formula; space group; method; result
SrRh2B2; Fddd; r2SCAN; "elastic stiffness constant C11 190 GPa; elastic stiffness constant C12 117 GPa; elastic stiffness constant C13 133 GPa; elastic stiffness constant C22 273 GPa; elastic stiffness constant C23 91.2 GPa; elastic stiffness constant C33 224 GPa"
Zr2TiN3; Immm; r2SCAN; "elastic stiffness constant C44 130 GPa; elastic stiffness constant C55 209 GPa; elastic stiffness constant C66 136 GPa"
Zr6Si2P; P-62m; r2SCAN; "elastic stiffness constant C11 248 GPa; elastic stiffness constant C12 80.9 GPa; elastic stiffness constant C13 93.5 GPa; elastic stiffness constant C33 207 GPa; elastic stiffness constant C44 93.3 GPa"
monoclinic YCBr; C2/m, No. 12; r²SCAN+rVV10; elastic stiffness constant C46 -4.3 GPa